DFT results

* F2HK in P6_3/mmc, lattice parameters set to TlHF2 values: SevenNet-0 (machine-learned potential) Hill shear modulus 7.13 GPa, VRH Young's modulus 17.43 GPa, single-crystal elastic constant C11 19.16 GPa, single-crystal elastic constant C12 3.28 GPa, single-crystal elastic constant C13 4.46 GPa, single-crystal elastic constant C33 35.02 GPa
* BaLiTe3Y in Cmcm: PET-OMAD-S (machine-learned potential) compression modulus 35 GPa
* BaSnBi2 in Cmcm, +3% biaxial strain in the (100) plane: r2SCAN volume per atom 35.9 A^3/atom
* Rb2BaPb2Te4 in C2/m: PET-OMat-S (machine-learned potential) wavenumber of the lowest-lying optical phonon at the Brillouin zone centre (negative if imaginary) 28.09 1/cm
* BiLaO4 in C2/c, -0.5% [010] uniaxial strain: HSE06 cell parameter a 7.430 Å, b-axis length 11.52 Å, length of lattice vector c 5.316 Å, crystallographic density D_x 7.766 g cm⁻³, average nearest-neighbour interatomic distance 2.101 Å, min. Bi–1NN distance 2.017 Å
* GeNbV2 in Ama2: PBEsol volume per atom 14.3 A^3/atom
* Ba2CaTcO6 in I4/m: SCAN+rVV10 D(E) averaged from about 0.2 eV below to about 0.2 eV above E_F 0.541 states/eV per atom
* IrNbSi in Pnma: r2SCAN+SOC formation energy from the elements -0.92 eV per atom
* CoP2Ru in P2_1/m, ε = +1% along [010], all other strain components zero: r2SCAN average nearest-neighbour interatomic distance 2.264 Å, min. Co–1NN distance 2.231 Å, longest Co–X distance (X = first-shell neighbor) 2.925 Å
* Al4Se4BrClI2 in P1: vdW-DF2 formation energy from the elements -1.14 eV per atom
* Eu4GeSTe4 in I4mm: PBEsol crystallographic density D_x 6.793 g cm⁻³, average nearest-neighbour interatomic distance 2.970 Å, cell parameter a 4.385 Å, length of lattice vector c 31.10 Å, average distance from the Eu site to its 6 nearest neighbors 3.116 Å
* Ga2STe2 in Imm2: r2SCAN m_e* 0.31 m0
* Zn4HfGeO8 in C2/m: r2SCAN formation energy from the elements -2.13 eV per atom
* GaMnV in I4mm: MACE-MPA-0 (machine-learned potential) single-crystal elastic constant C44 96.14 GPa, isotropic Poisson ratio (VRH) 0.260, speed of sound (longitudinal, polycrystalline) 5.855 km s⁻¹, shear sound speed (polycrystalline) 3.334 km s⁻¹, θ_D from the mean sound velocity 469.7 K
* BaMgAg2As2O8 in P-3: PBEsol Hill shear modulus 35.73 GPa, VRH Young's modulus 94.47 GPa, single-crystal elastic constant C11 162.2 GPa, single-crystal elastic constant C12 89.03 GPa, single-crystal elastic constant C13 51.68 GPa
* LuCr2Ga2 in I4/mmm: MS1 magnetic moment 0.00 μ_B/atom